[HSE06 on r2SCAN geometries] 4H-SiC:Ti (P63mc, [Ti] = 3.0×10²¹ cm⁻³, 6.25% of Si sites), periodic array of neutral dopants, site beside 4 C (quasi-cubic), at the undoped r2SCAN lattice, site symmetry 3m, no spin-orbit coupling (remark: not checked against measurements; another form is close in energy, and other methods may prefer it): mean energy of the second-lowest Ti d level in the conduction band (above the valence band edge) = 5.61 eV, bottom of the second-lowest Ti d level in the conduction band (above the valence band edge) = 5.41 eV, top of the second-lowest Ti d level in the conduction band (above the valence band edge) = 5.94 eV, filling of the second-lowest Ti d level in the conduction band = 0.0 %, share on Ti of the second-lowest Ti d level in the conduction band = 33 %